At the DFT-r2SCAN level, Cu$_2$Nb$_8$O$_{21}$ [No. 12] shows a ΔE$_f$ of -2.65 eV per atom.
According to r2SCAN+rVV10, SrS3 [Aea2] has a ΔE$_f$ of -1.22 eV per atom.